Formula & Case & Functional & Remark & Result \\
\hline
bare TiN(100) & Mo(CO)6 adsorbed on a full inhibitor layer of trimethoxy(propyl)silane (bound by Si(nPr)(OMe)3 → SiC5H13O2* + CH3O*; 1.7 per nm²), 1.78 nm² cell & optB88-vdW//r2SCAN+rVV10 & not checked against measurements & E$_{ads}$ of the molecule (negative = bound) -0.70 eV \\
bare W(110) surface & dimethylbis(methylcyclopentadienyl)hafnium adsorbed on a full inhibitor layer of acetic acid (bound by AcOH → C2H3O2* + ½ H2; 7.4 per nm²), less one molecule per cell,, 1.48 nm² cell, gas at 10 Pa & transition-state theory on r2SCAN+rVV10 & not checked against measurements; its electronic state is in doubt; with estimated vibrations & log10 of the equilibrium site occupancy (fraction of sites) by the intact molecule at 250 °C, neglecting reactions -11.0 \\
α-cristobalite SiO$_2$(101) slab terminated with NH$_2$ at 4.9 groups/nm² & (cyclopentadienyl)tris(dimethylamido)hafnium adsorbed, 1.63 nm² cell & optB88-vdW//r2SCAN+rVV10 & not checked against measurements; the slab has a lower form; the surface is metastable, as it has a lower form & E$_{ads}$ of the molecule (negative = bound) -1.08 eV \\
bare amorphous HfO2 & bis(ethylcyclopentadienyl)ruthenium adsorbed on a full inhibitor layer of (dimethylamino)trimethylsilane (bound by SiMe3(NMe2) → SiC3H9* + C2H6N*; 0.8 per nm²), 1.19 nm² cell & transition-state theory on rev-vdW-DF2//r2SCAN+rVV10 & not checked against measurements; one patch of a glass that a learned potential made; with estimated vibrations & Arrhenius E$_a$ for molecular desorption at 250 °C 0.82 eV; lg(k$_{des}$/s⁻¹), molecular desorption, T = 150 °C 8.5; lg(k$_{des}$/s⁻¹), molecular desorption, T = 250 °C 10.4; lg(k$_{des}$/s⁻¹), molecular desorption, T = 350 °C 11.6 \\